Computed values

Task: estimate the HSE06 ΔSCF on r2SCAN+rVV10 geometries result for a C atom (bonded to H and 2 O) of intact adsorbed HCOOH on aminated m-HfO2(001) (3.8 μ-NH2 nm⁻², 3.8 μ-OH nm⁻²) (at a coverage of 0.95/nm²) (remark: not checked against measurements; the surface is metastable, as it has a lower form; at best metastable, as a reacted form is lower; less sure, as electrons probably drifted into a level that the hole pulls down).
Answer: core-level C 1s binding-energy shift (relative to C bonded to H and 2 O in gaseous HCOOH) -1.53 eV

Q: What does RPBE ΔSCF on r2SCAN+rVV10 geometries give for a C atom (in C5H5Co; bonded to H, 2 C and Co; one of 5 alike) of the adsorbed product of the step Co(C5H5)(CO)* → Co(C5H5)* + CO* (earlier: CoCp(CO)2 dissociates at its bond to CO) on Cu(111) (clean surface) (at a coverage of 1.14/nm²) (remark: not checked against measurements; may be in another magnetic state; the product may have lower forms)?
A: The core-level C 1s binding-energy shift (relative to C bonded to H, 2 C and Co in gaseous CoCp(CO)2, after adding the adsorbate-free surface's work function) is -2.23 eV.

Q: What does HSE06 ΔSCF give for a C atom (bonded to 1 H at 1.11 Å and 3 Si at 1.93 to 1.94 Å; bonded to the added H; 3.9 Å into the 4H-SiC from the interface at the Si face (0001) of 4H-SiC) at interstitial H (charge +1; 4.6 Å into the 4H-SiC from the interface at the Si face (0001) of 4H-SiC) in a stack of Al2O3-covered 4H-SiC(0001) (remark: atoms' shifts narrowly missed their lab check; one small model of the interface)?
A: The core-level C 1s binding-energy shift (relative to the same atom without the defect) is 1.49 eV.

Task: estimate the r2SCAN ΔSCF on r2SCAN+rVV10 geometries result for a C atom (bonded to 2 H and C, and to 2 Co of the surface; one of 2 alike) of intact adsorbed C2H4 on Co(0001) (clean surface) (at a coverage of 1.19/nm²) (remark: not checked against measurements).
Answer: core-level C 1s binding-energy shift (relative to C bonded to 2 H and C in gaseous C2H4, after adding the adsorbate-free surface's work function) -1.78 eV, initial-state part of the C 1s shift (relative to C bonded to 2 H and C in gaseous C2H4, after adding the adsorbate-free surface's work function) 1.99 eV and final-state (screening) part of the C 1s shift (relative to C bonded to 2 H and C in gaseous C2H4, after adding the adsorbate-free surface's work function) -3.77 eV

Task: estimate the HSE06 ΔSCF on r2SCAN+rVV10 geometries result for a C atom (in C5H15N2O3Sn; bonded to 3 H and O) of the adsorbed product of the step O-SnMe(NMe2)2* + O3 → O-Sn(NMe2)2(OOOMe)* (earlier: SnMe(NMe2)3 binds at O-H and loses NMe2 as HNMe2) on α-cristobalite SiO2(101) surface with 4.9 single silanol groups per nm² (at a coverage of 0.61/nm²) (remark: not checked against measurements; the product may have lower forms).
Answer: core-level C 1s binding-energy shift (relative to C bonded to 3 H and Sn in gaseous SnMe(NMe2)3) 2.03 eV

Task: estimate the PBEsol ΔSCF on r2SCAN+rVV10 geometries result for a C atom (in C6H18N3Ti; bonded to 3 H and N; one of 6 alike) of the adsorbed product of the step Si-H* + Ti(NMe2)4 → Si-Ti(NMe2)3* + HNMe2 on H–Si(100)(2×1) with one Si–H bond per dimer atom (at a coverage of 0.85/nm²) (remark: not checked against measurements; the product may have lower forms).
Answer: core-level C 1s binding-energy shift (relative to C bonded to 3 H and N in gaseous Ti(NMe2)4, a mean over 8 such atoms) 0.09 eV

Task: estimate the r2SCAN ΔSCF on r2SCAN+rVV10 geometries result for a C atom (in C6H6N; bonded to H and 2 C, and to 2 Mo of the surface; one of 2 alike) of the adsorbed product of the step aniline → NHPh* + H* (aniline dissociates at a bond to H) on Mo(110) (clean surface) (at a coverage of 0.89/nm²) (remark: not checked against measurements; the product may have lower forms).
Answer: core-level C 1s binding-energy shift (relative to C bonded to H and 2 C in gaseous aniline, C-C 1.39 to 1.40 Å, after adding the adsorbate-free surface's work function) -0.64 eV, initial-state part of the C 1s shift (relative to C bonded to H and 2 C in gaseous aniline, C-C 1.39 to 1.40 Å, after adding the adsorbate-free surface's work function) 2.15 eV and final-state (screening) part of the C 1s shift (relative to C bonded to H and 2 C in gaseous aniline, C-C 1.39 to 1.40 Å, after adding the adsorbate-free surface's work function) -2.79 eV

Task: estimate the HSE06 ΔSCF on r2SCAN+rVV10 geometries result for a C atom (in CH3O; bonded to 3 H and O) of reacted MeOH (split into CH3O (on Al) and H (on O)) on pristine surface of amorphous Al2O3 (at a coverage of 0.90/nm²) (remark: not checked against measurements; one small patch, and a learned potential made the glass; other products may be lower).
Answer: core-level C 1s binding-energy shift (relative to C bonded to 3 H and O in gaseous MeOH) -0.75 eV

Q: What does r2SCAN ΔSCF on r2SCAN+rVV10 geometries give for a C atom (in C6H18N3Sn; bonded to 3 H and N; one of 6 alike) of reacted Sn(NMe2)4 (split into C6H18N3Sn (on Ni and Si) and C2H6N (on Si)) on bare Pnma-NiSi(010) (shortest cell edge along b) (at a coverage of 0.44/nm²) (remark: not checked against measurements; the thin slab distorts; the surface is metastable, as it has a lower form; other products may be lower)?
A: The core-level C 1s binding-energy shift (relative to C bonded to 3 H and N in gaseous Sn(NMe2)4, after adding the adsorbate-free surface's work function) is -0.61 eV, the initial-state part of the C 1s shift (relative to C bonded to 3 H and N in gaseous Sn(NMe2)4, after adding the adsorbate-free surface's work function) is 1.53 eV and the final-state (screening) part of the C 1s shift (relative to C bonded to 3 H and N in gaseous Sn(NMe2)4, after adding the adsorbate-free surface's work function) is -2.14 eV.

Q: What does all-electron r2SCAN ΔSCF on r2SCAN+rVV10 geometries give for a C atom (bonded to 3 C and P) of gaseous (tert-butyl)phosphine (PH2(tBu)) (isolated molecule)?
A: The core-level C 1s binding-energy shift (relative to C bonded to 4 H in gaseous CH4) is -0.10 eV.

Task: estimate the PBEsol ΔSCF on r2SCAN+rVV10 geometries result for a C atom (bonded to 3 H and Al) of intact adsorbed AlMe2Cl on W(110) (clean surface) (at a coverage of 0.88/nm²) (remark: not checked against measurements; at best metastable, as a reacted form is lower).
Answer: core-level C 1s binding-energy shift (relative to C bonded to 3 H and Al in gaseous AlMe2Cl, after adding the adsorbate-free surface's work function) -1.86 eV

Q: What does PBEsol ΔSCF on r2SCAN+rVV10 geometries give for a C atom (in C2H6Ga; bonded to 3 H and Ga) of reacted GaMe3 (split into C2H6Ga (on Al and F) and CH3 (on Al)) on AlN(0001) with 0.75 F per top-layer Al atom (at a coverage of 1.00/nm²) (remark: not checked against measurements; the slab has an unscreened polarization field; other products may be lower)?
A: The core-level C 1s binding-energy shift (relative to C bonded to 3 H and Ga in gaseous GaMe3) is 0.37 eV.

Task: estimate the RPBE ΔSCF on r2SCAN+rVV10 geometries result for a C atom (in C7H9; bonded to H and 2 C, and to Ir of the surface; C-C 1.49 to 1.50 Å, C-surface Ir 2.12 Å) of the adsorbed product of the step Ru(EtCp)2 → Ru(EtCp)* + EtCp* on Ir(111) (clean surface) (at a coverage of 0.98/nm²) (remark: not checked against measurements; the product may have lower forms).
Answer: core-level C 1s binding-energy shift (relative to C bonded to H, 2 C and Ru in gaseous Ru(EtCp)2, the lower in binding energy of 2 such, after adding the adsorbate-free surface's work function) -0.42 eV

Q: What does r2SCAN ΔSCF on r2SCAN+rVV10 geometries give for a C atom (in C4H12N2Sn; bonded to 3 H and N; one of 4 alike) of the adsorbed product of the step O-H* + O-Sn(NMe2)3* → (O)2Sn(NMe2)2* + HNMe2 (earlier: Sn(NMe2)4 binds at O-H and loses NMe2 as HNMe2) on SnO2(110) (rutile), hydroxylated, with 4.7 terminal OH/nm² and 4.7 bridging OH/nm² (at a coverage of 0.78/nm²) (remark: not checked against measurements; the product may have lower forms)?
A: The core-level C 1s binding-energy shift (relative to C bonded to 3 H and N in gaseous Sn(NMe2)4) is 0.27 eV, the initial-state part of the C 1s shift (relative to C bonded to 3 H and N in gaseous Sn(NMe2)4) is 1.03 eV and the final-state (screening) part of the C 1s shift (relative to C bonded to 3 H and N in gaseous Sn(NMe2)4) is -0.76 eV.

Q: What does r2SCAN ΔSCF on r2SCAN+rVV10 geometries give for a C atom (bonded to 3 H and C; one of 9 alike) of intact adsorbed Ta(NtBu)(NEt2)3 on bare β-Si3N4(0001) (coverage 0.67 per nm²) (remark: not checked against measurements; the surface is metastable, as it has a lower form)?
A: The core-level C 1s binding-energy shift (relative to C bonded to 3 H and C in gaseous Ta(NtBu)(NEt2)3, a mean over 9 such atoms) is 0.76 eV, the initial-state part of the C 1s shift (relative to C bonded to 3 H and C in gaseous Ta(NtBu)(NEt2)3, a mean over 9 such atoms) is 1.71 eV and the final-state (screening) part of the C 1s shift (relative to C bonded to 3 H and C in gaseous Ta(NtBu)(NEt2)3, a mean over 9 such atoms) is -0.95 eV.

Task: estimate the PBEsol ΔSCF on r2SCAN+rVV10 geometries result for a C atom (in C5H5; bonded to H and 2 C, and to Ti of the surface; one of 5 alike) of reacted HfCp(NMe2)3 (split into C6H18HfN3 (on Si and Ti) and C5H5 (on Ti)) on bare C54-TiSi2(001) (coverage 0.64 per nm²) (remark: not checked against measurements; the thin slab distorts; the surface is metastable, as it has a lower form; other products may be lower).
Answer: core-level C 1s binding-energy shift (relative to C bonded to H, 2 C and Hf in gaseous HfCp(NMe2)3, after adding the adsorbate-free surface's work function) -1.62 eV

Task: estimate the RPBE ΔSCF on r2SCAN+rVV10 geometries result for a C atom (bonded to 3 H and N) of intact adsorbed HNEtMe on Ru(0001) (clean surface) (at a coverage of 0.99/nm²) (remark: not checked against measurements).
Answer: core-level C 1s binding-energy shift (relative to C bonded to 3 H and N in gaseous HNEtMe, after adding the adsorbate-free surface's work function) -0.82 eV

Q: What does r2SCAN ΔSCF on r2SCAN+rVV10 geometries give for a C atom (bonded to 2 F, and to N and Ti of the surface) of intact adsorbed CF2 on clean TiN(100) (at a coverage of 0.86/nm²) (remark: not checked against measurements)?
A: The core-level C 1s binding-energy shift (relative to C bonded to 2 F in gaseous CF2, after adding the adsorbate-free surface's work function) is -7.38 eV, the initial-state part of the C 1s shift (relative to C bonded to 2 F in gaseous CF2, after adding the adsorbate-free surface's work function) is -2.40 eV and the final-state (screening) part of the C 1s shift (relative to C bonded to 2 F in gaseous CF2, after adding the adsorbate-free surface's work function) is -4.98 eV.

Q: What does HSE06 ΔSCF on r2SCAN+rVV10 geometries give for a C atom (bonded to H and 2 C) of intact adsorbed hexafluoroacetylacetone (enol) on clean Ge(100)-p(2×2) surface with asymmetric dimers (at a coverage of 0.78/nm²) (remark: not checked against measurements)?
A: The core-level C 1s binding-energy shift (relative to C bonded to H and 2 C in gaseous Hhfac) is -2.46 eV.

Task: estimate the r2SCAN ΔSCF on r2SCAN+rVV10 geometries result for a C atom (in C2H3O2; bonded to 2 O and C) of reacted acetic acid (split into C2H3O2 (on La) and H (on O)) on hydroxylated hexagonal La2O3(0001) (10.0 OH/nm²) (at a coverage of 0.83/nm²) (remark: not checked against measurements; one of several forms of this termination; the surface is metastable, as it has a lower form; other products may be lower; a little less sure, as it converged slowly).
Answer: core-level C 1s binding-energy shift (relative to C bonded to 2 O and C in gaseous AcOH) -2.87 eV and final-state (screening) part of the C 1s shift (relative to C bonded to 2 O and C in gaseous AcOH) -1.76 eV

Q: What does r2SCAN ΔSCF on r2SCAN+rVV10 geometries give for a C atom (bonded to 3 H and N; one of 4 alike) of intact adsorbed Hf(NEtMe)4 on clean (100) facet of the cubic polymorph of TaN (distorted structure) (at a coverage of 0.65/nm²) (remark: not checked against measurements; the thin slab distorts; the surface is metastable, as it has a lower form; the slab is probably too thin, so it may be 0.4 eV off; the hole is probably overscreened in this small cell)?
A: The core-level C 1s binding-energy shift (relative to C bonded to 3 H and N in gaseous Hf(NEtMe)4, a mean over 4 such atoms, after adding the adsorbate-free surface's work function) is -1.22 eV and the final-state (screening) part of the C 1s shift (relative to C bonded to 3 H and N in gaseous Hf(NEtMe)4, a mean over 4 such atoms, after adding the adsorbate-free surface's work function) is -2.22 eV.

Task: estimate the r2SCAN ΔSCF on r2SCAN+rVV10 geometries result for a C atom (in C3H9Si; bonded to 3 H and Si; one of 3 alike) of the adsorbed product of the step C-H* + SiMe3(NMe2) → C-SiMe3* + HNMe2 on diamond (111) capped by a monolayer of H, one on each top C (at a coverage of 1.14/nm²) (remark: not checked against measurements; the product may have lower forms).
Answer: core-level C 1s binding-energy shift (relative to C bonded to 3 H and Si in gaseous SiMe3(NMe2)) -1.33 eV, initial-state part of the C 1s shift (relative to C bonded to 3 H and Si in gaseous SiMe3(NMe2)) 0.12 eV and final-state (screening) part of the C 1s shift (relative to C bonded to 3 H and Si in gaseous SiMe3(NMe2)) -1.45 eV

Task: estimate the PBEsol ΔSCF on r2SCAN+rVV10 geometries result for a C atom (in C14H17Ru; bonded to 2 C and Ru, and to Ru of the surface) of reacted Ru(EtCp)2 (split into C14H17Ru (on Al and Ru) and H (on Ru)) on clean RuAl(110) (at a coverage of 1.00/nm²) (remark: not checked against measurements; other products may be lower).
Answer: core-level C 1s binding-energy shift (relative to C bonded to H, 2 C and Ru in gaseous Ru(EtCp)2, the higher in binding energy of 2 such, after adding the adsorbate-free surface's work function) -0.66 eV

Q: What does HSE06 ΔSCF on r2SCAN+rVV10 geometries give for a C atom (in C2H5; bonded to 3 H and C) of reacted GaEt3 (split into C4H10Ga (on O) and C2H5CuO (with CuO from the slab, with no bond to the surface)) on clean Cu2O(111) (at a coverage of 0.81/nm²) (remark: not checked against measurements; another termination may be more stable; the surface is metastable, as it has a lower form; includes a rearrangement of the slab; other products may be lower)?
A: The core-level C 1s binding-energy shift (relative to C bonded to 3 H and C in gaseous GaEt3) is -0.73 eV.